Crystal	Case	Method	Remark	Energy of the transition state relative to the neutral dangling bond alone, H2 in the gas and a hole at the valence edge of Si0.5Ge0.5 [eV]	Energy of the final state relative to the neutral dangling bond alone, H2 in the gas and a hole at the valence edge of Si0.5Ge0.5 [eV]
SiO2/Si0.5Ge0.5(001) strained to Si	Si dangling bond (backed by two Si and one Ge, a centre of the Pb family) near the interface, 0.9 Å into the Si0.5Ge0.5 from interface 1, total charge +1, reaction: Si-H + H on an anion → bare Si + H2	DFT-HSE06	one path at one site in one model; this method missed its lab check	0.63	0.43